First-principles data

With PBEsol+DMFT, we obtain for CoIrSb2O8 (space group P-1) a largest long-lived d-shell local moment in the paramagnetic state of 0.174 Bohr magnetons, a largest instantaneous d-electron local moment of 1.263 Bohr magnetons and a quasi-particle mass in units of the bare band mass of 1.076.

With PBEsol+DMFT, we obtain for neutral interstitial lithium in monoclinic H2MnAsO5 (space group C2/c) (36-atom host supercell) (remark: not the ground state) a largest long-lived d-shell local moment in the paramagnetic state of 4.755 Bohr magnetons and a largest instantaneous d-electron local moment of 4.779 Bohr magnetons.

Calculations on tetragonal MgCoB (space group P4/nmm) with PBEsol+DMFT yield a largest long-lived d-shell local moment in the paramagnetic state of 0.050 Bohr magnetons and a largest instantaneous d-electron local moment of 1.362 Bohr magnetons.

Calculations on the (10-10) facet of hexagonal TiNb2C (space group P63/mmc) (8.0-Å-thick slab) with PBEsol+DMFT yield a largest long-lived d-shell local moment in the paramagnetic state of 1.243 Bohr magnetons, a largest instantaneous d-electron local moment of 1.984 Bohr magnetons and a quasi-particle mass in units of the bare band mass of 1.649.

Calculations on the (11-20) facet of trigonal NiBiTe (space group P3m1) (8.0-Å-thick slab) with PBEsol+DMFT yield a largest long-lived d-shell local moment in the paramagnetic state of 0.086 Bohr magnetons, a largest instantaneous d-electron local moment of 0.968 Bohr magnetons and a quasi-particle mass in units of the bare band mass of 1.223.

With PBEsol+DMFT, we obtain for trigonal SrCoAsO6 (space group P312) a largest long-lived d-shell local moment in the paramagnetic state of 1.855 Bohr magnetons and a largest instantaneous d-electron local moment of 2.242 Bohr magnetons.

With PBEsol+DMFT, we obtain for Co substituting for Cr in CrPt2Ni (space group P4/mmm) (1 in 8) a largest long-lived d-shell local moment in the paramagnetic state of 3.495 Bohr magnetons and a largest instantaneous d-electron local moment of 3.742 Bohr magnetons.

With PBEsol+DMFT, we obtain for L12 Ni3Ge (space group Pm-3m) a largest long-lived d-shell local moment in the paramagnetic state of 0.085 Bohr magnetons and a largest instantaneous d-electron local moment of 1.004 Bohr magnetons.

With PBEsol+DMFT, we obtain for a neutral Hf-on-Co antisite in HfCoPtIn (space group R3m) (32-atom cell) a largest long-lived d-shell local moment in the paramagnetic state of 1.321 Bohr magnetons and a largest instantaneous d-electron local moment of 1.686 Bohr magnetons.

With PBEsol+DMFT, we obtain for Co substituting for Bi in Bi4Si3O12 (space group I-43d) (1 in 8) a largest long-lived d-shell local moment in the paramagnetic state of 3.751 Bohr magnetons and a largest instantaneous d-electron local moment of 3.780 Bohr magnetons.

Calculations on a substitutional zinc impurity at the manganese site in cubic TiMnRuAl (space group F-43m) (1-in-8 replacement) with PBEsol+DMFT yield a largest long-lived d-shell local moment in the paramagnetic state of 2.839 Bohr magnetons and a largest instantaneous d-electron local moment of 3.152 Bohr magnetons.

With PBEsol+DMFT, we obtain for the (100) surface of MnGaAl2 (space group I4/mmm) (7.5 Å film) a largest long-lived d-shell local moment in the paramagnetic state of 3.310 Bohr magnetons and a largest instantaneous d-electron local moment of 3.493 Bohr magnetons.

With PBEsol+DMFT, we obtain for the (001) facet of tetragonal Ba2MoO4 (space group I4/mmm) (13.5-Å-thick slab) a largest long-lived d-shell local moment in the paramagnetic state of 1.045 Bohr magnetons, a largest instantaneous d-electron local moment of 1.917 Bohr magnetons and a quasi-particle mass in units of the bare band mass of 2.212.

With PBEsol+DMFT, we obtain for MAB phase Mo2AlB2 a largest long-lived d-shell local moment in the paramagnetic state of 0.125 Bohr magnetons, a largest instantaneous d-electron local moment of 1.720 Bohr magnetons and a quasi-particle mass in units of the bare band mass of 1.099.

Calculations on HgCoC4N4S4 (space group C2) with PBEsol+DMFT yield a largest long-lived d-shell local moment in the paramagnetic state of 2.744 Bohr magnetons and a largest instantaneous d-electron local moment of 2.806 Bohr magnetons.

With PBEsol+DMFT, we obtain for trigonal ScMn3Ni8 (space group P3m1) a largest long-lived d-shell local moment in the paramagnetic state of 3.738 Bohr magnetons and a largest instantaneous d-electron local moment of 3.856 Bohr magnetons.

Calculations on tetragonal MgRuFeP2 (space group I-4m2) with PBEsol+DMFT yield a largest long-lived d-shell local moment in the paramagnetic state of 0.268 Bohr magnetons and a largest instantaneous d-electron local moment of 1.674 Bohr magnetons.

With PBEsol+DMFT, we obtain for a substitutional rhodium impurity at the bismuth site (6-fold site) in laitakarite (Bi4Se3) (space group R-3m) (1-in-16 replacement) a largest long-lived d-shell local moment in the paramagnetic state of 0.177 Bohr magnetons and a largest instantaneous d-electron local moment of 1.170 Bohr magnetons.

With PBEsol+DMFT, we obtain for the (10-11) facet of rhombohedral CoCu (space group R-3m) (6.4-Å-thick slab) a largest long-lived d-shell local moment in the paramagnetic state of 1.012 Bohr magnetons, a largest instantaneous d-electron local moment of 1.675 Bohr magnetons and a quasi-particle mass in units of the bare band mass of 2.568.

With PBEsol+DMFT, we obtain for the (110) facet of cubic Mg2NbIr (space group F-43m) (4.5-Å-thick slab) a largest long-lived d-shell local moment in the paramagnetic state of 0.329 Bohr magnetons, a largest instantaneous d-electron local moment of 1.823 Bohr magnetons and a quasi-particle mass in units of the bare band mass of 1.203.

Calculations on tetragonal Ti2MnPt2PdAl2 (space group P-4m2) with PBEsol+DMFT yield a largest long-lived d-shell local moment in the paramagnetic state of 0.510 Bohr magnetons and a largest instantaneous d-electron local moment of 1.956 Bohr magnetons.

Calculations on trigonal NiSnSb2 (space group P3m1) with PBEsol+DMFT yield a largest long-lived d-shell local moment in the paramagnetic state of 0.093 Bohr magnetons, a largest instantaneous d-electron local moment of 0.983 Bohr magnetons and a quasi-particle mass in units of the bare band mass of 1.228.

Calculations on tetragonal Rh4Ag5 (space group I4/mmm) with PBEsol+DMFT yield a largest long-lived d-shell local moment in the paramagnetic state of 0.311 Bohr magnetons, a largest instantaneous d-electron local moment of 1.265 Bohr magnetons and a quasi-particle mass in units of the bare band mass of 1.400.

With PBEsol+DMFT, we obtain for a substitutional indium impurity at the zinc site (6-fold site) in orthorhombic Zn2VO4 (space group Imma) (1-in-8 replacement) a largest long-lived d-shell local moment in the paramagnetic state of 1.132 Bohr magnetons and a largest instantaneous d-electron local moment of 1.685 Bohr magnetons.

With PBEsol+DMFT, we obtain for a neutral N vacancy in Co3CuN (space group Pm-3m) (35-atom cell) a largest long-lived d-shell local moment in the paramagnetic state of 0.938 Bohr magnetons and a largest instantaneous d-electron local moment of 1.653 Bohr magnetons.

With PBEsol+DMFT, we obtain for a substitutional chromium impurity at the niobium site in monoclinic NbAs2 (space group C2/m) (dopant: Cr, 10%) a largest long-lived d-shell local moment in the paramagnetic state of 0.762 Bohr magnetons and a largest instantaneous d-electron local moment of 2.223 Bohr magnetons.

Calculations on a substitutional hafnium impurity at the magnesium site in wolframite-type MgMoO4 (space group P2/c) (1-in-4 replacement) with PBEsol+DMFT yield a largest long-lived d-shell local moment in the paramagnetic state of 0.787 Bohr magnetons and a largest instantaneous d-electron local moment of 1.630 Bohr magnetons.

Calculations on a substitutional titanium impurity at the iron site in epsilon-FeSi (space group P213) (dopant: Ti, 12.5%) with PBEsol+DMFT yield a largest long-lived d-shell local moment in the paramagnetic state of 0.236 Bohr magnetons and a largest instantaneous d-electron local moment of 1.644 Bohr magnetons.

With PBEsol+DMFT, we obtain for tetragonal Ca2CuFeO3Se (space group P4/nmm) a largest long-lived d-shell local moment in the paramagnetic state of 4.593 Bohr magnetons and a largest instantaneous d-electron local moment of 4.630 Bohr magnetons.

Calculations on Sn substituting for Sb in Y6FeSb2 (space group P-62m) (16.7% Sn) with PBEsol+DMFT yield a largest long-lived d-shell local moment in the paramagnetic state of 0.444 Bohr magnetons and a largest instantaneous d-electron local moment of 1.919 Bohr magnetons.

Calculations on a substitutional niobium impurity at the tantalum site in orthorhombic TaWS4 (space group Pmmn) (1-in-4 replacement) with PBEsol+DMFT yield a largest long-lived d-shell local moment in the paramagnetic state of 0.154 Bohr magnetons and a largest instantaneous d-electron local moment of 1.685 Bohr magnetons.

Calculations on a substitutional oxygen impurity at the nitrogen site (site 7 of 7) in rhombohedral Hf4Ti3N7 (space group R3m) (dopant: O, 14.3%) with PBEsol+DMFT yield a largest long-lived d-shell local moment in the paramagnetic state of 0.231 Bohr magnetons and a largest instantaneous d-electron local moment of 1.500 Bohr magnetons.